Simulation summary

According to r²SCAN, boron in an interstitial position in cubic Dy₂O₃ (remark: the spin is unsure; a lower state may be missing; this charge state isn't settled; 4f moments left out) has a local magnetic moment on the B atom in charge state -2, within its PAW sphere of 0.21 μ_B.